complex of one indium vacancy and 2 hydrogen atoms near the a-HfO2/a-In2O3 interface, at a depth of 3.0 Å in amorphous In2O3 from interface 1 by TASK (remark: one site in one model; one charge is only metastable; the glass itself may hold the carrier; includes a wider rearrangement of the stack; the same calculation in HSE06 missed its lab check) → thermodynamic transition level ε(+5/+3) relative to the valence band maximum of amorphous In2O3 -0.07 eV, thermodynamic transition level ε(+2/+1) relative to the valence band maximum of amorphous In2O3 -0.70 eV